{"compound": "Nb₂CoAs", "space_group": "P2₁/m", "method": "r2SCAN meta-GGA", "remark": "metallic, and in good metals electrons carry most of the heat", "B/G ratio": 1.92, "longitudinal wave speed c_L [km s⁻¹]": 6.14, "transverse wave speed c_T [km s⁻¹]": 3.41, "Debye sound velocity v_D [km s⁻¹]": 3.80, "Debye temperature [K]": 454, "amorphous limit of the lattice thermal conductivity [W/m·K]": 1.2}
{"compound": "Ti₅As₂S", "space_group": "Pbam", "method": "r2SCAN meta-GGA", "remark": "metallic, and in good metals electrons carry most of the heat", "B/G ratio": 2.09, "longitudinal wave speed c_L [km s⁻¹]": 6.53, "transverse wave speed c_T [km s⁻¹]": 3.53, "Debye sound velocity v_D [km s⁻¹]": 3.94, "Debye temperature [K]": 469, "amorphous limit of the lattice thermal conductivity [W/m·K]": 1.2}
{"compound": "La₂RhCu", "space_group": "Amm2", "method": "r2SCAN meta-GGA", "remark": "metallic, and in good metals electrons carry most of the heat", "B/G ratio": 4.16, "longitudinal wave speed c_L [km s⁻¹]": 3.42, "transverse wave speed c_T [km s⁻¹]": 1.46, "Debye sound velocity v_D [km s⁻¹]": 1.65, "Debye temperature [K]": 170, "amorphous limit of the lattice thermal conductivity [W/m·K]": 0.42}
{"compound": "Ca2Pd3Sn", "space_group": "R-3m", "method": "r2SCAN meta-GGA", "remark": "metallic, and in good metals electrons carry most of the heat", "B/G ratio": 2.58, "longitudinal wave speed c_L [km s⁻¹]": 4.43, "transverse wave speed c_T [km s⁻¹]": 2.24, "Debye sound velocity v_D [km s⁻¹]": 2.51, "Debye temperature [K]": 274, "amorphous limit of the lattice thermal conductivity [W/m·K]": 0.67}
{"compound": "LaGaSe₂", "space_group": "Cm", "method": "r2SCAN+rVV10", "B/G ratio": 1.60, "longitudinal wave speed c_L [km s⁻¹]": 4.32, "transverse wave speed c_T [km s⁻¹]": 2.52, "Debye sound velocity v_D [km s⁻¹]": 2.80, "Debye temperature [K]": 286, "amorphous limit of the lattice thermal conductivity [W/m·K]": 0.61}
{"compound": "CrSnSbO₆", "space_group": "P4₂nm", "method": "r2SCAN+U", "B/G ratio": 1.96, "longitudinal wave speed c_L [km s⁻¹]": 7.55, "transverse wave speed c_T [km s⁻¹]": 4.16, "Debye sound velocity v_D [km s⁻¹]": 4.63, "Debye temperature [K]": 616, "amorphous limit of the lattice thermal conductivity [W/m·K]": 1.8}
{"compound": "Ga₂SeS₂", "space_group": "Cc", "method": "r2SCAN meta-GGA", "B/G ratio": 1.45, "longitudinal wave speed c_L [km s⁻¹]": 4.09, "transverse wave speed c_T [km s⁻¹]": 2.45, "Debye sound velocity v_D [km s⁻¹]": 2.71, "Debye temperature [K]": 282, "amorphous limit of the lattice thermal conductivity [W/m·K]": 0.61}
{"compound": "BaMg₂Sn₂O₇", "space_group": "I4/mmm", "method": "r2SCAN meta-GGA", "B/G ratio": 1.59, "longitudinal wave speed c_L [km s⁻¹]": 6.88, "transverse wave speed c_T [km s⁻¹]": 4.02, "Debye sound velocity v_D [km s⁻¹]": 4.46, "Debye temperature [K]": 575, "amorphous limit of the lattice thermal conductivity [W/m·K]": 1.6}
{"compound": "TmAgSe2", "space_group": "P212121", "method": "r2SCAN meta-GGA", "B/G ratio": 2.37, "longitudinal wave speed c_L [km s⁻¹]": 3.55, "transverse wave speed c_T [km s⁻¹]": 1.84, "Debye sound velocity v_D [km s⁻¹]": 2.06, "Debye temperature [K]": 213, "amorphous limit of the lattice thermal conductivity [W/m·K]": 0.48}
{"compound": "AlB2-type ThAl₂", "method": "r2SCAN meta-GGA", "remark": "metallic, and in good metals electrons carry most of the heat", "B/G ratio": 1.42, "longitudinal wave speed c_L [km s⁻¹]": 5.11, "transverse wave speed c_T [km s⁻¹]": 3.08, "Debye sound velocity v_D [km s⁻¹]": 3.41, "Debye temperature [K]": 355, "amorphous limit of the lattice thermal conductivity [W/m·K]": 0.77}
{"compound": "HgMn(SeCN)₄", "space_group": "I4̄", "method": "r2SCAN meta-GGA", "B/G ratio": 2.43, "longitudinal wave speed c_L [km s⁻¹]": 1.95, "transverse wave speed c_T [km s⁻¹]": 1.01, "Debye sound velocity v_D [km s⁻¹]": 1.13, "Debye temperature [K]": 119, "amorphous limit of the lattice thermal conductivity [W/m·K]": 0.28}
{"compound": "Nb14FePt", "space_group": "P4/mmm", "method": "r2SCAN meta-GGA", "remark": "metallic, and in good metals electrons carry most of the heat", "B/G ratio": 2.97, "longitudinal wave speed c_L [km s⁻¹]": 5.33, "transverse wave speed c_T [km s⁻¹]": 2.57, "Debye sound velocity v_D [km s⁻¹]": 2.89, "Debye temperature [K]": 332, "amorphous limit of the lattice thermal conductivity [W/m·K]": 0.87}
{"compound": "Pt₂PdIn", "space_group": "I4̄m2", "method": "r2SCAN meta-GGA", "remark": "metallic, and in good metals electrons carry most of the heat", "B/G ratio": 3.63, "longitudinal wave speed c_L [km s⁻¹]": 4.13, "transverse wave speed c_T [km s⁻¹]": 1.85, "Debye sound velocity v_D [km s⁻¹]": 2.09, "Debye temperature [K]": 246, "amorphous limit of the lattice thermal conductivity [W/m·K]": 0.68}
{"compound": "AgScGeS₃", "space_group": "Cmcm", "method": "r2SCAN meta-GGA", "B/G ratio": 1.98, "longitudinal wave speed c_L [km s⁻¹]": 4.35, "transverse wave speed c_T [km s⁻¹]": 2.39, "Debye sound velocity v_D [km s⁻¹]": 2.67, "Debye temperature [K]": 287, "amorphous limit of the lattice thermal conductivity [W/m·K]": 0.67}
{"compound": "Y₅Si₃H", "space_group": "P6₃/mcm", "method": "r2SCAN meta-GGA", "remark": "metallic, and in good metals electrons carry most of the heat", "B/G ratio": 1.33, "longitudinal wave speed c_L [km s⁻¹]": 5.99, "transverse wave speed c_T [km s⁻¹]": 3.67, "Debye sound velocity v_D [km s⁻¹]": 4.06, "Debye temperature [K]": 433, "amorphous limit of the lattice thermal conductivity [W/m·K]": 0.96}
{"compound": "Ca₂PtAl₄Ge₂", "space_group": "I4/mmm", "method": "r2SCAN meta-GGA", "remark": "metallic, and in good metals electrons carry most of the heat", "B/G ratio": 1.51, "longitudinal wave speed c_L [km s⁻¹]": 5.42, "transverse wave speed c_T [km s⁻¹]": 3.21, "Debye sound velocity v_D [km s⁻¹]": 3.56, "Debye temperature [K]": 390, "amorphous limit of the lattice thermal conductivity [W/m·K]": 0.90}